{"compound": "Y8IrZn2", "space_group": "C2/m", "system": "(110) surface, 14.5 Å film", "method": "r2SCAN", "surface energy γ [J/m²]": 1.07}
{"compound": "Ta2WGe3Si3", "space_group": "C2", "method": "PET-MAD-S 1.6 (machine-learned potential)", "lowest zone-center optical phonon frequency (negative if imaginary) [cm⁻¹]": 125.9}
{"compound": "Ca₃Ni₂Ga₃ intermetallic", "space_group": "No. 12", "method": "PBEsol", "cell volume per atom [Å3/atom]": 20.4}
{"compound": "Cu₂Al₃ intermetallic", "space_group": "No. 164", "system": "iridium replacing aluminum (IrAl) (11-fold site), 1 out of 18", "method": "PBEsol", "DOS near EF (about ±0.4 eV) [states/eV per atom]": 0.233}
{"compound": "zirconium titanium oxide ZrTiO₄", "space_group": "No. 26", "experiment": "ZrTiO4 (Pbcn): refractive index = 2.2 (film, at 500 nm)", "method": "r2SCAN", "onset energy of strong light absorption (abs. coeff. 10/μm) [eV]": 3.716, "589 nm reflectivity [%]": 16.28, "real part of the complex refractive index at 589 nm": 2.353, "extinction coefficient at 589 nm": 0.000, "real part of the complex refractive index at 193 nm": 2.448}
{"compound": "PdNiCu2", "space_group": "R-3m", "system": "(10-10) surface, 5.2 Å film", "method": "HSE06", "magnetization M [Bohr magnetons per atom]": 0.24}
{"compound": "Yb₂AgAuIn₄ intermetallic", "space_group": "No. 38", "method": "PET-OMat-S (machine-learned potential)", "heat of formation [eV per atom]": -0.39}
{"compound": "Mg19Sn2In3", "space_group": "P1", "system": "far pair", "method": "LDA", "DOS near EF (about ±0.4 eV) [states/eV per atom]": 0.414}
{"compound": "cesium aluminum chloride CsAlCl₄", "space_group": "No. 62", "system": "(100)-oriented surface, 11.6 Å thick layer", "method": "HSE06", "electron affinity χ [eV]": 1.49}
{"compound": "Ge₂Pd₂S₄SeTe", "space_group": "No. 8", "method": "mBEEF", "remark": "doubtful: it includes the strain energy of another functional's geometry", "excess enthalpy over a mechanical mixture of C2/m PdGeS₂Se and C2/m PdGeS₂Te [meV per atom]": 1.193}
{"compound": "scandium palladium phosphide ScPdP", "space_group": "No. 62", "system": "(001)-oriented surface, 3.7 Å thick layer", "method": "PBEsol", "electron affinity χ [eV]": 3.50}
{"compound": "CHfN₃Zr₃", "space_group": "No. 99", "method": "PBEsol", "lowest zone-center optical phonon frequency (negative if imaginary) [cm⁻¹]": 124.5}
{"compound": "rubidium copper oxide RbCuO₂", "space_group": "No. 15", "system": "cesium replacing rubidium (CsRb), 1 out of 8", "method": "HSE06", "remark": "doubtful: it includes the strain energy of another functional's geometry", "substitutional energy [eV]": 0.07}
{"compound": "strontium gold phosphide SrAuP", "space_group": "No. 187", "method": "HISS", "DOS near EF (about ±0.4 eV) [states/eV per atom]": 0.105}
{"compound": "Hf2MoPtSi2", "space_group": "Pmn21", "system": "(010) surface, 13.4 Å film", "method": "PBEsol", "DOS near EF (about ±0.2 eV) [states/eV per atom]": 0.623}
{"compound": "AsInO₄", "space_group": "No. 63", "system": "neutral vacancy on the arsenic sublattice (VAs), vs. pure elements, 36 atoms/cell", "method": "PBEsol", "remark": "doubtful: the cell isn't fully relaxed", "defect formation energy [eV]": 7.79}